Compound  Space group  System  Theory  Ionization energy [eV]
Y2O3(0001) surface  R-3c  10.0 Å film  DFT (PBE)  3.54
GaInS3(11-20) surface  R3c  12.7 Å film  HSE06@PBE  7.29
hexagonal diamond (C)  -  (0001) face, 10.4 Å film, hydrogen-capped  PBE+D3(BJ)  3.28
ZrOS(001) surface  P2_13  5.7 Å film  HSE06@PBE  6.09